- α-cristobalite SiO2(101) with 4.9 single silanols per nm², band of the O-C stretch of CH3 bonded to O (the 2nd highest in wavenumber of 3 such; one mode per cell) at the reacting site before the step O-Hf(OMe)3* + H2O → O-Hf(OH)(OMe)2* + MeOH (earlier: Hf(OMe)4 monomer binds at O-H and loses OMe as MeOH), 1.6 nm² cell: rev-vdW-DF2 (remark: such values missed their lab check in r2SCAN+rVV10) vibrational frequency in the harmonic approximation 1075 cm^-1